Formula & Symmetry & Case & Functional & Remark & Result \\
\hline
SnCa$_{2}$PI$_{3}$ & P4/mmm & - & rev-vdW-DF2 & doubtful: the k-mesh, or the interpolation on it, may be too coarse & density of states within about 0.2 eV of the Fermi energy 0.069 states/eV per atom \\
beta-tridymite SiO2 & P63/mmc & -2% biaxial strain in the (11-20) plane & PBE+D3(BJ) & doubtful & hole effective mass (harmonic mean over directions) 1.461 m₀ \\